At the HSE06 level, B migration by the vacancy mechanism in cubic Y2O3 (space group Ia-3) (path: the lowest for long-range travel, on Y's site, paired with a vacancy of Y, charge -3) (remark: a rival form or path lies close; not checked against measurements) shows a lowest principal value of the saddle's elastic dipole less the ground state's orientation average (positive if it expands the crystal) of -11.4 eV, a middle principal value of the saddle's elastic dipole less the ground state's orientation average (positive if it expands the crystal) of 3.1 eV and a highest principal value of the saddle's elastic dipole less the ground state's orientation average (positive if it expands the crystal) of 20.8 eV. At the HSE06 level, diffusion of interstitial N in 4H-SiC (path: the lowest for long-range travel within one plane, charge -1) (remark: a rival form or path lies close; not checked against measurements) shows a lowest principal value of the saddle's elastic dipole less the ground state's orientation average (positive if it expands the crystal) of -11.5 eV, a middle principal value of the saddle's elastic dipole less the ground state's orientation average (positive if it expands the crystal) of 2.9 eV and a highest principal value of the saddle's elastic dipole less the ground state's orientation average (positive if it expands the crystal) of 13.7 eV.